Computed values

FePdSb4 (space group P21/c), (001) surface, 6.4 Å film; optB88-vdW; total magnetic moment per atom: 0.20 Bohr magnetons per atom
BaMnFeP2, thin film exposing the (100) face, about 8 Å thick, with Co for the outermost Mn; GGA-PBEsol; total magnetic moment per atom: 0.33 Bohr magnetons per atom